Relaxed structures from a DFT study of the etch step *La + *OH + HBr(g) → *La-Br + H2O(g) (HBr turning OH into H2O) on hydroxylated hexagonal La2O3(0001), with 10.0 OH per nm²

They can include metastable forms and reference structures, such as a clean host or a free molecule. Learned potentials proposed many of the starting structures, and made any amorphous part.

A slab (BrH11La36O59), relaxed in r2SCAN+rVV10 with the first 45 atoms held:
107
Lattice="11.7859 0 0 -5.893 10.2069 0 0 0 27.5" pbc="T T F"
O 1.963 1.134 6
O 5.891 1.134 6
O 9.82 1.134 6
O -0.001 4.536 6
O 3.927 4.536 6
O 7.856 4.536 6
O -1.966 7.938 6
O 1.963 7.938 6
O 5.891 7.938 6
La -0.001 2.267 6.603
La 3.928 2.267 6.603
La 7.856 2.267 6.603
La -1.965 5.67 6.603
La 1.963 5.67 6.603
La 5.892 5.67 6.603
La -3.93 9.072 6.603
La -0.001 9.072 6.603
La 3.928 9.072 6.603
O 3.926 0 8.106
O 7.855 0 8.106
O 11.784 0 8.106
O 1.962 3.402 8.106
O 5.891 3.402 8.106
O 9.82 3.402 8.106
O -0.002 6.805 8.106
O 3.926 6.805 8.106
O 7.855 6.805 8.106
La 1.96 1.131 9.585
La 5.888 1.131 9.585
La 9.817 1.131 9.585
La -0.005 4.533 9.585
La 3.924 4.533 9.585
La 7.853 4.533 9.585
La -1.969 7.936 9.585
La 1.96 7.936 9.585
La 5.888 7.936 9.585
O -0.004 2.265 10.241
O 3.924 2.265 10.241
O 7.853 2.265 10.241
O -1.968 5.668 10.241
O 1.96 5.668 10.241
O 5.889 5.668 10.241
O -3.933 9.07 10.241
O -0.004 9.07 10.241
O 3.924 9.07 10.241
O 5.889 7.906 11.938
O 5.889 1.059 12.022
O 1.902 1.172 12.028
O 9.875 1.171 12.028
O 3.982 4.568 12.09
O 7.796 4.568 12.089
O -1.921 7.904 12.13
O 1.913 7.904 12.129
O -0.005 4.558 12.33
La 3.905 2.231 12.687
La 7.871 2.23 12.687
La 5.888 5.768 12.732
La -4.003 9.098 12.73
La -0.004 9.083 12.673
La 3.994 9.098 12.729
La -0.005 2.211 12.809
La -2.062 5.651 12.752
La 2.053 5.651 12.751
O 5.889 9.812 14.122
O 5.888 2.812 14.179
O 2.461 3.272 14.325
O 9.315 3.269 14.326
O -4.023 7.204 14.289
O 4.015 7.2 14.289
O 3.631 0.202 14.418
O 8.147 0.197 14.417
H 5.888 3.656 14.694
O -0.007 8.67 15.046
O -1.673 5.909 15.141
O 1.66 5.911 15.139
O 5.889 5.222 15.246
O -0.005 2.226 15.333
La 5.889 7.811 15.739
La 5.888 0.809 15.774
La 2.096 1.391 15.849
La 9.681 1.39 15.849
La 3.679 4.718 15.836
La 8.098 4.717 15.839
La -2.141 8.087 15.822
La 2.13 8.088 15.823
La -0.004 4.51 15.919
O 4.3 2.489 16.668
O 7.48 2.485 16.667
O -4.31 9.422 16.754
O 4.302 9.419 16.751
O 3.862 6.674 17.242
O 7.903 6.672 17.24
O -1.838 3.589 17.317
O 1.831 3.59 17.317
O -1.604 9.985 17.391
O 1.587 9.982 17.39
H 4.195 2.237 17.592
H 7.582 2.236 17.592
H -3.929 9.319 17.633
H 3.936 9.297 17.634
Br -0.005 6.904 18.09
H 3.746 6.743 18.194
H -3.793 6.772 18.191
H -1.194 9.594 18.17
H 1.174 9.588 18.166
H -1.849 3.743 18.265
H 1.836 3.742 18.265
